Calculated properties

According to r2SCAN with semicore states, a Zn atom (bonded to 4 O at 1.92 to 1.99 Å) (the lower in coupling of 2 such) in amorphous InGaZnO4 of low density (5.53 g/cm³) (defect-free, quenched sample 6) (remark: such values missed their lab check; a learned potential made the glass) has a ⁶⁷Zn quadrupolar coupling constant C_Q of -16.5 MHz.